Simulation summary

* FeNi₄Zn₅ (P4/mmm, #123): DFT-r2SCAN volume 11.8 Å³ per atom
* La₈SSn₅ (I-4, #82): DFT-r2SCAN net spin moment (with spin-orbit coupling) 0.94 μB per formula unit
* CuIrMnS₄ (Imma, #74): DFT-r2SCAN elastic constant (C44) 48.5 GPa, elastic constant (C55) 43.2 GPa, elastic constant (C66) 40.7 GPa
* AsInO₄ (Cmcm, #63): DFT-r2SCAN distance to the next valence band 0.26 eV
* GeMnSe₃ (P2₁/m, #11): r2SCAN+rVV10 field gradient Vzz (Mn) 0.39 ×10²¹ V/m², field gradient's asymmetry (Mn) 0.20, quadrupole coupling size (Mn) 3.10 MHz, highest NQR line (Mn) 0.923 MHz, field gradient Vzz (Ge) -1.51 ×10²¹ V/m², field gradient's asymmetry (Ge) 0.39
* Y3Co2Ge4 (C2/m): DFT-r2SCAN volume 19.6 Å³ per atom
* La3NiPd3 (Imm2): DFT-r2SCAN mean Bader charge (La) 1.41 e, mean Bader charge (Ni) -0.64 e, mean Bader charge (Pd) -1.19 e
* Bi₂Ca₃Pd₄ (C2/m, #12): DFT-r2SCAN colour CIELAB (L*) 76, colour CIELAB (a*) 1, colour CIELAB (b*) 10, colour CIELAB (C*) 10
* Cu₄O₂P₄Y₃ (I4/mmm, #139): DFT-r2SCAN unscreened plasma energy of free electrons 2.88 eV, least unscreened plasma energy over polarisations 0.66 eV, lowest plasmon 1.20 eV, width of clear window above plasmon 0.00 eV, sunlight absorbed by an opaque piece 59 %, daylight through a 10 nm film 35 %
* Ta₆VW₅ (Immm, #71): DFT-r2SCAN states at the Fermi level 0.66 per eV per atom
* Co₂PtW (I-4m2, #119): DFT-r2SCAN volume 13.0 Å³ per atom
* MgGaAlO4 (P4122): DFT-r2SCAN quadrupole coupling size (Ga) 8.58 MHz, highest NQR line (Ga) 4.88 MHz, field gradient Vzz (Al) -0.28 ×10²¹ V/m², field gradient's asymmetry (Al) 0.88, quadrupole coupling size (Al) 0.995 MHz, highest NQR line (Al) 0.268 MHz